Calculated properties

Calculations on YLiSi (P63/mmc, hexagonal) with DFT (r2SCAN) yield an E_f of -0.65 eV atom⁻¹.

With r2SCAN+rVV10, we obtain for Hg3Te2I2 (Pmmn, orthorhombic) (no spin) an E_f of -0.27 eV atom⁻¹.